Computed values

delta3-MoN, +1.5% uniaxial strain along [0001] by PBE (remark: doubtful) => energy relative to the unstrained cell 3.972 meV/atom
As2 Cl1 Co2 P1 (No. 4), +1.2% shear strain between [001] and [010] by PBEsol => energy relative to the unstrained cell 0.444 meV/atom, shear stress 0.810 GPa
K2NaAlF6 (Fm-3m), +1% biaxial strain in the (110) plane by PBE+D3 => energy relative to the unstrained cell 0.415 meV/atom, mean in-plane stress, positive in tension 0.878 GPa
intermetallic Ag$_{4}$CuInSn$_{2}$ (No. 6), -3% biaxial strain in the (010) plane by PBE (remark: doubtful) => energy relative to the unstrained cell 8.351 meV/atom
molybdenum indium telluride (Mo$_{3}$InTe$_{3}$) (No. 176), -0.5% biaxial strain in the (11-20) plane by PET-OMat-S (machine-learned potential) => energy relative to the unstrained cell 0.368 meV/atom, mean in-plane stress, positive in tension -0.469 GPa
Ge2 N8 Si3 Sn1 (No. 5), -1.6% biaxial strain in the (001) plane by PET-OMat-S (machine-learned potential) => energy relative to the unstrained cell 7.573 meV/atom, mean in-plane stress, positive in tension -6.952 GPa
vanadium iron nitride (VFeN$_{2}$) (No. 115), -2% uniaxial strain along [100] by MACE-MPA-0 (machine-learned potential) => energy relative to the unstrained cell 1.714 meV/atom, uniaxial stress, positive in tension -2.806 GPa
indium gallium nitride (InGa$_{2}$N$_{3}$) (No. 8), +1% biaxial strain in the (100) plane by GFN1-xTB (tight binding) => energy relative to the unstrained cell 1.297 meV/atom, mean in-plane stress, positive in tension 1.440 GPa
Cs1 Cu2 Hf2 N4 Rb1 (No. 121), +0.5% biaxial strain in the (001) plane by PET-OMAD-S (machine-learned potential) => energy relative to the unstrained cell 0.623 meV/atom, mean in-plane stress, positive in tension 1.105 GPa
ordered Cd$_{0.5}$Hg$_{0.5}$S (No. 8), +0.5% uniaxial strain along [100] by Stillinger-Weber (force field) => energy relative to the unstrained cell 0.154 meV/atom, uniaxial stress, positive in tension 0.408 GPa
Ga3 N1 O3 (No. 176), +0.5% biaxial strain in the (0001) plane by PET-OMAD-S (machine-learned potential) => energy relative to the unstrained cell 0.521 meV/atom, mean in-plane stress, positive in tension 1.297 GPa
cubic Rb$_{2}$PtI$_{6}$, -3% biaxial strain in the (001) plane by PET-MAD-S 1.6+D3(BJ) (machine-learned potential) => energy relative to the unstrained cell 5.041 meV/atom, mean in-plane stress, positive in tension -0.757 GPa